r2SCAN+rVV10 gives the reaction O-Mg(C5H5)* + N2H4 → O-Mg(NHNH2)* + CpH (co-reactant's ligand exchange; following O-H* + MgCp2 → O-Mg(C5H5)* + CpH; the grafted Mg is bonded to one O and one OH of the surface) on SiO2(101) (α-cristobalite, 4.9 single silanols/nm²) (computational cell spanning 1.63 nm^2) a saddle-point distance R(H···C) of the bond formed in the reaction of 1.27 Å, a saddle-point distance R(Mg···N) of the bond formed in the reaction of 2.06 Å, a TS bond length of the scissile N-H bond of 1.56 Å, a Mg-C distance at the transition state (a bond that the reaction breaks, shortest of 5) of 2.36 Å, a Mg-C distance at the transition state (a bond that the reaction breaks, longest of 5) of 3.03 Å and a lower bound on the imaginary frequency of the transition state of 545 1/cm.